First-principles data

With DFT-r2SCAN, we obtain for an O atom (bonded to 2 In, 1 Ga and 1 Zn; 3.98 Å from the defect) at interstitial H (charge -1; as a hydroxyl; nearest metals Zn at 2.4 Å, Ga at 2.5 Å, In at 2.6 Å, In at 2.7 Å and Zn at 3.0 Å) in amorphous phase of InGaZnO4 (3 K/ps quench) (remark: such values missed their lab check; a learned potential made the glass; it may ionize in a larger cell; metals trap two of the electrons, and in HSE06 such forms are almost never as stable as charge +1; includes a lasting rearrangement of the glass) a quadrupole coupling C_Q of ¹⁷O of 2.55 MHz and a field-gradient asymmetry η of 0.48.

Calculations on the F(i) defect in zinc-blende carborundum (q = +1, defect density 1×10²⁰ cm⁻³, without phonon-carrier scattering) with r²SCAN + T-matrix and Boltzmann transport (remark: this method missed its lab check on dopants that give free carriers; the defect's scattering is probably a little low; may not be converged in the phonon mesh; rough, as an atom is too loosely held to be harmonic) yield a reduction of the lattice thermal conductivity at 300 K of 39 % and an added thermal resistivity at 300 K of 1.3 m K/kW.